crystal	space group	case	theory	result
orthorhombic Mo3Al2O12	-	(100) slab	r²SCAN	adsorption energy of atomic hydrogen on a surface anion 0.68 eV
Cd3Zr3N	Fd-3m, #227	(110) slab	r2SCAN+rVV10	surface energy 1.7 J m⁻²
SrPd2Ga3	P6/mmm	-	r²SCAN	crystallographic density Dx 7.58 g/cm^3; energy above the lowest-energy combination of other phases 61 meV atom⁻¹; cohesive energy (E_coh) 3.73 eV atom⁻¹; density of states at the Fermi level 0.49 per eV per atom
In2Ti2O7	Fd-3m	(211) surface	r²SCAN	surface energy 0.8 J m⁻²
MgAu8Sn2	Immm	-	r²SCAN	formation energy per atom -0.2 eV atom⁻¹
CdAs2O6	P-31m, #162	-	r2SCAN+rVV10	magnetic moment per atom 0.0 μB/atom
Chevrel Mo3Se4	-	(10-11) slab	r2SCAN+rVV10	E_vac − EF 5.3 eV
Zr2TcOs	Fm-3m	-	r²SCAN	formation energy per atom -0.6 eV atom⁻¹